Within HSE06, Er on Ti's site in Pb2ZrTiO6 in R3m (remark: this charge state isn't settled) is found to have a nearest-neighbour Er–O distance, charge state 0 of 2.15 Å, an Er off-site displacement, q = 0 of 0.09 Å, a nearest-neighbour Er–O distance, charge state -1 of 2.14 Å and an Er off-site displacement, q = -1 of 0.03 Å.